When HfZr2NbO8 [Pmm2] (-0.8% uniaxial strain along [001]) is calculated with DFT-PBE, the calculated E<sub>gap</sub> is 0.00 eV.

As measured, unstrained HfO2 (amorphous) has a band gap of 5.7 eV (electron energy loss spectroscopy). When t-hafnium(IV) oxide (-1% biaxial strain in the (001) plane) is calculated with HSE06@PBE, the calculated E<sub>gap</sub> is 6.43 eV.

When InP (F-43m) is measured, the band gap is 1.34 eV (zincblende, 300 K, direct). When indium monophosphide (InP) is calculated with GW (G0W0 from PBE), the calculated E<sub>gap</sub> is 1.30 eV.

We ran GW (G0W0 from PBEsol) on AlBN<sub>2</sub> [P3m1] (-3% biaxial strain in the (0001) plane) and found that its calculated E<sub>gap</sub> is 5.11 eV.